rev-vdW-DF2 predicts that the reaction MoCp(CO)2(NO)(g) + 11/3 O3(g) → Mo(s) + 7 CO2(g) + 5/2 H2(g) + 1/2 N2(g) (remark: this method missed its lab check, putting depositions too far uphill) has an electronic energy of reaction of -28.54 eV, a ΔG<sub>rxn</sub> (200 °C, each gas at 1 bar) of -31.92 eV, a ΔG<sub>rxn</sub> (300 °C, each gas at 1 bar) of -32.57 eV and a ΔG<sub>rxn</sub> (400 °C, each gas at 1 bar) of -33.21 eV.

optB88-vdW//rev-vdW-DF2 gives the reaction Ru(dmbd)(CO)3(g) + 3 O2(g) → Ru(s) + 9 CO(g) + 5 H2(g) (dmbd: 2,3-dimethylbutadiene) (remark: this method missed its lab check, putting depositions too far uphill) an electronic energy of reaction of -1.49 eV, a ΔG<sub>rxn</sub> (200 °C, each gas at 1 bar) of -9.60 eV, a ΔG<sub>rxn</sub> (300 °C, each gas at 1 bar) of -11.00 eV and a ΔG<sub>rxn</sub> (400 °C, each gas at 1 bar) of -12.41 eV.

RPBE//rev-vdW-DF2 gives the reaction Rh(acac)3(g) + 18 HCOOH(g) → Rh(s) + 33 CO(g) + 39/2 H2(g) + 9 H2O(g) (acac: acetylacetonate) (remark: this method missed its lab check, putting depositions too far uphill) an electronic energy of reaction of 31.61 eV, a ΔG<sub>rxn</sub> (200 °C, each gas at 1 bar) of -3.29 eV, a ΔG<sub>rxn</sub> (300 °C, each gas at 1 bar) of -9.31 eV and a ΔG<sub>rxn</sub> (400 °C, each gas at 1 bar) of -15.34 eV.